Computed values

Compound	Space group	Method	Average volume per atom [Å^3/atom]
Ca$_2$Pt$_3$CuGe$_4$	#115	DFT-r2SCAN	18.5
Ac$_3$ZnGe	#12	DFT-r2SCAN	34.1
C$_{29}$H$_{29}$NO$_8$S$_2$	#1	r2SCAN+rVV10	9.8
Ag8Zn3Al2	C2/m	DFT-r2SCAN	17.3
Ti$_5$VMn$_6$	#71	DFT-r2SCAN	13.7
MnScInTe3	Pnma	r2SCAN+rVV10	30.0
C$_{10}$H$_{19}$NO	#4	r2SCAN+rVV10	7.5
ZrRhAu	#194	DFT-r2SCAN	17.4
Mg$_6$Pt$_5$Cu	#10	DFT-r2SCAN	15.4
Ca$_2$ZnPuO$_6$	#14	r2SCAN+U	12.7
LiGdNiPb	#216	DFT-r2SCAN	18.3
Eu$_7$H$_{12}$Br$_2$	#174	DFT-r2SCAN	15.3
WFe$_2$Ir	#119	DFT-r2SCAN	13.3
Nb$_5$Mo$_4$Pd	#123	DFT-r2SCAN	16.7
TiCu$_6$Zn$_6$	#71	DFT-r2SCAN	13.2
HfPd$_6$Pt$_5$	#71	DFT-r2SCAN	15.4
LaCo2Si4	Pnma	DFT-r2SCAN	14.9
ScZr$_{11}$	#191	DFT-r2SCAN	23.4
CeAmZr$_2$O$_7$	#74	r2SCAN+U	13.9
SrSnTe$_2$	#166	r2SCAN+rVV10	34.9
Zr2AsP	R3m	DFT-r2SCAN	19.5
C$_{15}$H$_{13}$N$_5$O$_2$	#7	r2SCAN+rVV10	9.8
C$_{12}$H$_{14}$Fe$_2$N$_4$O$_4$S$_2$	#2	r2SCAN+rVV10	10.6
C$_{12}$H$_2$Cl$_2$N$_8$O$_{14}$	#14	r2SCAN+rVV10	11.9
Y$_2$Pd$_4$Ga$_3$Al	#115	DFT-r2SCAN	18.2
Rb$_3$Tl$_2$I$_5$	#12	r2SCAN+rVV10	45.9
Pd$_8$Te$_2$S	#12	DFT-r2SCAN	16.8
NaLiGa$_2$Se$_4$	#82	r2SCAN+rVV10	24.7
C$_{32}$H$_{32}$N$_6$O$_2$	#2	r2SCAN+rVV10	9.2
MgCoBO4	Pnma	r2SCAN+U	8.6
Ca$_3$Zn$_4$Si$_4$	#71	DFT-r2SCAN	19.5
Chevrel phase LiMo6Se8	R-3	DFT-r2SCAN	20.9